crystal, symmetry, system, method, work function [eV]
MnSb3, Im-3, (100) surface, r2SCAN meta-GGA, 4.75
SnPdSe, P2₁3, (110) facet, r2SCAN+rVV10, 5.12
Hf₃ScC₃N, I4mm, (100) facet, r2SCAN meta-GGA, 3.87
Sn₄Cu₄La₃, Immm, (121) facet, r2SCAN meta-GGA, 3.57
Cu₂SrSb₂, P4/nmm, (100) facet, r2SCAN+rVV10, 4.13
Pr₅Si₄, P4₁2₁2, (110) facet, r2SCAN meta-GGA, 2.65
Pd5B2, C2/c, (111) surface, RPBE, 4.32
Heusler InCu₂Ce, -, (211) facet, r2SCAN meta-GGA, 3.34